DFT results

Calculations on caesium manganese bromide in P63/mmc, No. 194 (bands: r2scan) with r²SCAN yield a W (frontier d-orbital bandwidth) of 2.59 eV, a largest transfer integral within the frontier d-band manifold of 0.268 eV and a spread of the on-site energies of the frontier d orbitals of 1.61 eV.